Formula	Symmetry	Theory	Remark	Formation energy [eV/atom]
Mo1 O5 Zr1	I4mm, no. 107	LAK	doubtful: it includes the strain energy of another functional's geometry	-2.69
Co7 Lu1 O12	Immm, no. 71	PBE+U	-	-1.59
S1 Se3 Ti2	P3m1, no. 156	DFT (LDA)	-	-1.23
Ni2 S2 Tl1	I4/mmm, no. 139	SevenNet-0 (machine-learned potential)	-	-0.34
Mo1 Re1 S2 Se2	P3m1, no. 156	DFT-PBE	doubtful: it includes the strain energy of another functional's geometry	-0.45
Al2 As3 In4 Sb3	Pmm2, no. 25	DFT-PBE	doubtful: it includes the strain energy of another functional's geometry	-0.20
Ga2 Lu1 Pd1	Cmmm, no. 65	DFT-PBEsol	doubtful: it includes the strain energy of another functional's geometry	-0.68
Li4NBr	P-43m	DFT-PBEsol	-	-0.56
Nb3Al5	Pmmm	DFT-PBE	-	-0.32
Cd2 S1 Se1	P4/mmm, no. 123	DFT-r2SCAN	-	-0.69
KNaGeF6	F-43m	PET-MAD-S 1.6+D3(BJ) (machine-learned potential)	-	-3.00
In1 Li1 Te2	R3m, no. 160	DFT-r2SCAN	-	-0.72